Simulation summary

Hf₃CAs (021) (Cmcm, No. 63) by r2SCAN => surface formation energy 2.11 J/m2
NaIn2Ga (P4/mmm) by PBEsol => bulk elastic modulus 37 GPa
RuTaO₄ (C2/m, No. 12), no spin by r2SCAN => calculated density 8.58 g/cm3, cohesive energy per atom 6.39 eV per atom, electronic density of states at the Fermi level N(E_F) 0.535 per eV per atom
SrAu2SiSe4 (I222) by HSE06 => theoretical bandgap energy 1.34 eV
MnSn(PO₄)₂ (P2₁/m, No. 11) by r2SCAN, with a whole hole => σ_abs at the first P K-edge XAS peak (FCH) 0.671 Mb, energy of the first absorption maximum at the phosphorus K edge in the full-core-hole (FCH) approximation 2152.33 eV, first inflection point of the P K-edge with a full core hole 2151.2 eV, photon energy of the most intense P 1s NEXAFS resonance with a full core hole 2152.3 eV
Cu₅S₄ (I-42m, No. 121) by r2SCAN => calculated density 5.03 g/cm3, formation energy with respect to competing phases 5 meV per atom, cohesive energy per atom 3.75 eV per atom, electronic density of states at the Fermi level N(E_F) 0.65 per eV per atom
Ba₃Zn₂As₄ (20-1) (C2/m, No. 12) by r2SCAN+rVV10 => VBM depth below vacuum 2.16 eV
YFe4Al (F-43m), (110) surface by r2SCAN => WF 3.61 eV
Ni₄Au₂Si₇ (C2/m, No. 12) by r2SCAN => mean atomic volume 13.8 Å³/atom
ZnTeO3 (Pbca) by r2SCAN => shear modulus G 28 GPa, modulus of elasticity in tension 72 GPa
rhombohedral LaAlO₃ (R-3c, No. 167) by the Bethe-Salpeter equation for an X-ray absorption spectrum (on r2SCAN's bands) => BSE absorption cross-section at the first O K-edge peak 1.02 Mb
BaAu3Bi3 (P63/m) by r2SCAN => highest Γ-point phonon frequency without LO–TO splitting 109 cm⁻¹, min. optical phonon freq. 18 cm⁻¹, in-phase vibration frequency of Ba and its periodic replicas 88.6 cm⁻¹
PdInSn2 (Cmce) by r2SCAN+rVV10, with independent particles => thin-film extinction coefficient (k) at λ = 365 nm 3.37, refractive index n of the film at 365 nm 1.57
HgCd₄Se₅ (R3m, No. 160) by r2SCAN+rVV10 => ΔH_f -0.62 eV per atom
Nd₅ZnSe₄ (I4/m, No. 87) by r2SCAN+rVV10 => ΔH_f -1.80 eV per atom
Re₃Fe₁₃ (100) (Amm2, No. 38) by r2SCAN => surface formation energy 2.71 J/m2